With PBE+D3, we obtain for SbPF10 (P-1) a volume of 14.5 Å3/atom.